Computed values

Calculations on LiYAu2P2 (P-3m1) with DFT-r2SCAN yield a mass density of 8.31 g/cc, a formation energy with respect to competing phases of 102 meV atom⁻¹, a cohesive energy (E<sub>coh</sub>) of 4.04 eV/atom and a density of states at the Fermi level of 0.08 per eV per atom.

Calculations on C15 YIr<sub>2</sub> with DFT-r2SCAN yield a mass density of 14.67 g/cc, a formation energy with respect to competing phases of -151 meV atom⁻¹, a cohesive energy (E<sub>coh</sub>) of 7.00 eV/atom and a density of states at the Fermi level of 0.52 per eV per atom.

Calculations on AcGa2 (P6/mmm) with DFT-PBEsol yield a mass density of 8.08 g/cc and a density of states at the Fermi level of 0.64 per eV per atom.

With DFT-PBE, we obtain for TlBiSe2 (Amm2) a mass density of 7.15 g/cc, a formation energy with respect to competing phases of 95 meV atom⁻¹ and a cohesive energy (E<sub>coh</sub>) of 2.80 eV/atom.

Calculations on ThU3B8 (P6/mmm) with DFT-PBEsol yield a mass density of 12.66 g/cc and a density of states at the Fermi level of 0.78 per eV per atom.

With rev-vdW-DF2, we obtain for α-ZrNI (Pmmn) a mass density of 5.29 g/cc and a formation energy with respect to competing phases of -116 meV atom⁻¹. In experiments on ZrNI (Pmmn), the density is 5.31 g/cm³ (FeOCl type, X-ray density, X-ray powder diffraction).

Calculations on NaCa3Cu2O6 (Cm) with DFT-PBEsol yield a mass density of 4.20 g/cc and a density of states at the Fermi level of 0.10 per eV per atom.

With r2SCAN+rVV10, we obtain for monoclinic Rb<sub>2</sub>Te<sub>9</sub> (C2) a mass density of 5.32 g/cc, a formation energy with respect to competing phases of 148 meV atom⁻¹ and a cohesive energy (E<sub>coh</sub>) of 2.46 eV/atom.

Calculations on rhombohedral Ca<sub>4</sub>N<sub>2</sub>IBr (R-3m) with DFT-r2SCAN yield a mass density of 3.81 g/cc, a formation energy with respect to competing phases of 5 meV atom⁻¹ and a cohesive energy (E<sub>coh</sub>) of 4.07 eV/atom.

With r2SCAN+rVV10, we obtain for NiAlSi2 (P3m1) a mass density of 3.85 g/cc, a formation energy with respect to competing phases of 25 meV atom⁻¹, a cohesive energy (E<sub>coh</sub>) of 4.94 eV/atom and a density of states at the Fermi level of 0.26 per eV per atom.

With DFT-r2SCAN, we obtain for post-perovskite NaZnF3 (Cmcm) a mass density of 4.28 g/cc, a formation energy with respect to competing phases of 13 meV atom⁻¹ and a cohesive energy (E<sub>coh</sub>) of 3.79 eV/atom.

With DFT-r2SCAN, we obtain for hexagonal RbBaIrH<sub>6</sub> (P6<sub>3</sub>mc) a mass density of 5.38 g/cc and a cohesive energy (E<sub>coh</sub>) of 3.27 eV/atom.